CCSD(T)//ωB97X-D3(BJ) run on dissociative ionization of gaseous MnO(OH) by electron impact to give MnO + OH⁺ + 2 e⁻ (remark: not checked against measurements) finished: thermochemical threshold energy at 0 K = 16.66 eV